DFT results

## O-covered Ir(111) (0.25 ML, fcc sites, 2×2), surface Ir atom (bonded to 9 Ir, and to Cl of the adsorbate; 1.2 Å below the adsorbate-free surface's top heavy atom; one of 3 alike) beside reacted SiMeCl3 (split into CH3Cl2Si (on Ir and O) and Cl (on Ir)), coverage 0.98 per nm²
r²SCAN on r²SCAN+rVV10 geometries results
remark: other products may be lower
Bader charge of Ir (ground state): 0.07 e
Bader charge of Ir (with the core hole, counting its charge): -0.10 e
range of the initial-state Ir 4f7/2 shifts over the like atoms (highest less lowest): 0.18 eV